DFT results

## cubic SrCaSn(110) surface (F4̄3m), thickness t = 10.9 Å
WC results
remark: doubtful: it includes the strain energy of another functional's geometry
surface formation energy: 0.6 J/m^2

## cubic HfFePtAl(110) surface (F4̄3m), thickness t = 4.4 Å
DFT (r2SCAN) results
surface formation energy: 1.8 J/m^2

## GeSi5C2 (P3m1), (11-20) surface, 5.0 Å film
WC results
remark: doubtful: it includes the strain energy of another functional's geometry
surface formation energy: 1.0 J/m^2

## monoclinic BaTiS₄(001) surface (C2/c), thickness t = 11.1 Å
HSE12 results
remark: doubtful: it includes the strain energy of another functional's geometry
surface formation energy: 0.3 J/m^2

## Pd4Bi3 (I4/mmm), (101) surface, 10.4 Å film
HSE03 results
remark: doubtful: it includes the strain energy of another functional's geometry
surface formation energy: 0.8 J/m^2

## tetragonal Y₃Zn₂Ga(110) surface (P4/mmm), thickness t = 5.0 Å
WC results
remark: doubtful: it includes the strain energy of another functional's geometry
surface formation energy: 1.4 J/m^2

## TiW6 (R-3), (11-20) surface, 17.6 Å film
PET-OMAD-S (machine-learned potential) results
surface formation energy: 3.7 J/m^2

## tetragonal YNb₂Ru₃(110) surface (P4/mmm), thickness t = 8.9 Å
PET-OMAD-S (machine-learned potential) results
surface formation energy: 1.9 J/m^2

## orthorhombic V₂WCr₃(100) surface (Cmmm), thickness t = 6.2 Å
MACE-MPA-0 (machine-learned potential) results
surface formation energy: 2.9 J/m^2

## trigonal NiPtBi₂(112̄0) surface (P3̄m1), thickness t = 4.3 Å
r2SCAN+rVV10 results
surface formation energy: 0.7 J/m^2

## monoclinic HfTi₄C₂N₃(001) surface (C2/m), thickness t = 19.3 Å
PET-OMAD-S (machine-learned potential) results
surface formation energy: 2.8 J/m^2

## tetragonal Y₃Fe₂B₂N₃(100) surface (I4/mmm), thickness t = 3.4 Å
optB86b-vdW+SOC results
remark: doubtful: it includes the strain energy of another functional's geometry
surface formation energy: 2.3 J/m^2

## rhombohedral Pb₃CdTe₄(112̄0) surface (R3̄m), thickness t = 11.2 Å
DFT (PBEsol) results
surface formation energy: 0.4 J/m^2

## rhombohedral Pt₂CuIn₄(112̄0) surface (R3̄m), thickness t = 4.3 Å
DFT (r2SCAN) results
surface formation energy: 0.9 J/m^2

## Zr3CoNi2Al3 (P-62m), (10-10) surface, 17.6 Å film
r2SCAN+rVV10 results
surface formation energy: 2.5 J/m^2

## cubic RhNi₃(111) surface (Pm3̄m), thickness t = 4.1 Å
HSEsol results
remark: doubtful: it includes the strain energy of another functional's geometry
surface formation energy: 1.9 J/m^2

## Fe4Co3 (I4/mmm), (100) surface, 5.6 Å film
hybrid DFT (HSE06) results
remark: doubtful: it includes the strain energy of another functional's geometry
surface formation energy: 2.7 J/m^2

## tetragonal BaAuNiSn₂(100) surface (P4/nmm), thickness t = 9.4 Å
r2SCAN+rVV10 results
surface formation energy: 0.9 J/m^2

## orthorhombic Pd₅CuGa₆(010) surface (Cmmm), thickness t = 19.5 Å
HISS results
remark: doubtful: it includes the strain energy of another functional's geometry
surface formation energy: 1.0 J/m^2

## monoclinic CuIrS₂(001) surface (C2/m), thickness t = 12.2 Å
DFT (r2SCAN) results
surface formation energy: 0.8 J/m^2

## orthorhombic Ru₂PtCuAl₂(100) surface (Cmmm), thickness t = 8.3 Å
mBEEF results
remark: doubtful: it includes the strain energy of another functional's geometry
surface formation energy: 2.3 J/m^2

## Sc4RhPd2Ag (R-3m), (10-10) surface, 6.7 Å film
DFT (r2SCAN) results
surface formation energy: 1.5 J/m^2

## monoclinic Cs₂PaF₇(001) surface (C2/c), thickness t = 7.0 Å
HISS results
remark: doubtful: it includes the strain energy of another functional's geometry
surface formation energy: 0.1 J/m^2

## trigonal Y₃Co₂(0001) surface (P3̄m1), thickness t = 11.6 Å
DFT (PBEsol) results
surface formation energy: 0.8 J/m^2